Simulation summary

We ran HSE06 hybrid DFT on a nearest-neighbor Mg(Si)–O(N) pair in beta-silicon nitride [P63/m] (charge +1, spin 1, on the N site with 3 Si at a mean 1.74 Å, about C1 symmetry, nucleus: N with 3 Si at 1.74 to 1.77 Å, 2.84 Å from the atom with the most spin) and found that its a_iso(¹⁴N) is 3.47 MHz, its nitrogen-14 anisotropic hyperfine parameter (A∥ − a)/2 is 2.79 MHz, its ¹⁴N nuclear quadrupole coupling constant is -1.36 MHz, its η_Q is 0.03, its N↑ − N↓ in the atom's Voronoi cell is 0.097 electrons and its s-projected spin magnetization within the atom's PAW sphere is 0.004 electrons.
When Mg on Ga's site next to a vacancy of N in wurtzite GaN [P63mc] (charge +1, spin 1/2, about Cs symmetry, nucleus: N with 4 Ga at 1.90 to 1.97 Å, 1.9 Å from the atom with the most spin, mean of 2 alike) is calculated with DD-PBE0 on HSE06 geometries (remark: this charge is never the stable one), the a_iso(¹⁴N) is 5.29 MHz, the nitrogen-14 anisotropic hyperfine parameter (A∥ − a)/2 is 1.62 MHz, the ¹⁴N nuclear quadrupole coupling constant is 0.72 MHz and the N↑ − N↓ in the atom's Voronoi cell is 0.031 electrons.
When As(Al) in wurtzite aluminum nitride [P63mc] (charge +1, spin 1/2, about Cs symmetry, nucleus: N with 3 Al at 1.88 to 1.91 Å and 1 As at 2.04 Å, with the most spin) is calculated with r2SCAN on HSE06 geometries (remark: this charge is never the stable one; in a test radical the isotropic part was over 25% off the all-electron value), the a_iso(¹⁴N) is 83.6 MHz and the nitrogen-14 anisotropic hyperfine parameter (A∥ − a)/2 is 12.9 MHz.